Relaxed structures from a DFT study of the reaction TiCpCl3* → TiCpCl2* + Cl* on Al-terminated Al3Ti(110) precovered with 17.1 H per nm²

They can include metastable forms and reference structures, such as a clean host or a free molecule. Learned potentials proposed many of the starting structures, and made any amorphous part.

A slab (Al66H24Ti18), relaxed in rev-vdW-DF2 with the first 48 atoms held:
108
Lattice="10.842 0 0 -2.7105 12.9145 0 0 0 27.5" pbc="T T F"
Al 1.355 2.152 6
Al 4.066 2.152 6
Al 6.776 2.152 6
Al 9.487 2.152 6
Al -1.355 6.457 6
Al 1.355 6.457 6
Al 4.066 6.457 6
Al 6.776 6.457 6
Al -1.355 10.762 6
Al 1.355 10.762 6
Al 4.066 10.762 6
Al 6.776 10.762 6
Al 0 0 7.355
Ti 2.711 0 7.355
Al 5.421 0 7.355
Ti 8.132 0 7.355
Ti 0 4.305 7.355
Al 2.71 4.305 7.355
Ti 5.421 4.305 7.355
Al 8.132 4.305 7.355
Al 0 8.61 7.355
Ti 2.711 8.61 7.355
Al 5.421 8.61 7.355
Ti 8.131 8.61 7.355
Al 1.355 2.152 8.71
Al 4.066 2.152 8.71
Al 6.776 2.152 8.71
Al 9.487 2.152 8.71
Al -1.355 6.457 8.71
Al 1.355 6.457 8.71
Al 4.066 6.457 8.71
Al 6.776 6.457 8.71
Al -1.355 10.762 8.71
Al 1.355 10.762 8.71
Al 4.066 10.762 8.71
Al 6.776 10.762 8.71
Ti 0 0 10.066
Al 2.711 0 10.066
Ti 5.421 0 10.066
Al 8.132 0 10.066
Al 0 4.305 10.066
Ti 2.71 4.305 10.066
Al 5.421 4.305 10.066
Ti 8.132 4.305 10.066
Ti 0 8.61 10.066
Al 2.711 8.61 10.066
Ti 5.421 8.61 10.066
Al 8.131 8.61 10.066
Al 4.072 2.119 11.424
Al 9.499 2.118 11.433
Al 1.368 2.167 11.43
Al 1.336 6.465 11.432
Al 6.749 6.466 11.434
Al -1.363 10.773 11.41
Al 1.335 10.785 11.41
Al 4.044 10.774 11.413
Al 6.759 10.75 11.399
Al 6.774 2.139 11.456
Al 4.041 6.444 11.465
Al 9.461 6.441 11.464
Al 8.086 4.331 12.682
Al 2.678 4.35 12.691
Al 0.003 8.559 12.666
Al 5.41 8.552 12.69
Al 8.053 12.829 12.688
Al 2.681 12.897 12.693
Ti 2.645 0.006 12.79
Ti 5.384 12.87 12.801
Ti -0.003 4.277 12.91
Ti 5.405 4.251 12.91
Ti 2.712 8.629 12.865
Ti 8.123 8.608 12.86
H 3.917 3.625 13.895
H 9.338 3.745 13.881
H -1.247 9.119 13.911
H 1.217 9.203 13.862
H 6.637 9.161 13.936
H 1.241 0.368 13.967
H 4.157 9.184 13.972
Al 6.823 6.372 14.146
Al 9.328 1.863 14.22
Al 6.673 1.973 14.191
Al 1.248 2.196 14.173
Al 1.416 6.436 14.152
Al -1.323 6.507 14.2
Al 4.111 6.454 14.189
Al -1.414 10.892 14.229
Al 1.281 11.035 14.234
Al 3.943 10.978 14.163
Al 6.782 10.97 14.174
Al 3.897 1.8 14.266
H 6.026 3.545 14.449
H -0.089 5.193 14.441
H 3.196 0.002 14.539
H 8.077 0.476 14.519
H 0.519 3.7 14.544
H 5.327 5.103 14.488
H 2.668 7.821 14.476
H 8.088 7.803 14.471
H 5.514 7.14 15.123
H 0.085 7.186 15.129
H 8.031 2.543 15.233
H 2.814 5.808 15.202
H 8.251 5.792 15.194
H 5.252 1.533 15.325
H -0.16 1.6 15.266
H 2.562 2.399 15.342
H -0.048 10.509 15.352
